Computed values

C10H28Cl4N4O4 in P-1 by r²SCAN+rVV10 => C 2p orbital occupancy per atom 2.9, DOS-weighted average of E − E_VBM over occupied C 2p states -4.99 eV, H 1s orbital occupancy per atom 0.6, DOS-weighted average of E − E_VBM over occupied H 1s states -5.44 eV, O 2p orbital occupancy per atom 4.3, DOS-weighted average of E − E_VBM over occupied O 2p states -4.12 eV
ScMgAu in Pnma by r²SCAN => Sc 3d partial density of states at the Fermi level per eV per Sc atom 0.88, Au 5d partial density of states at the Fermi level per eV per Au atom 0.046
PdZn₂ in Cmm2 by r²SCAN => mean atomic volume 14.0 Å³/atom
Sr₃Zn₈Al₃ in Immm by r²SCAN => volume-normalized absorption cross section of a small nanosphere in water (400–700 nm) 14 μm²/μm³, volume-normalized absorption cross section of a small nanosphere in water (700–1350 nm) 3.7 μm²/μm³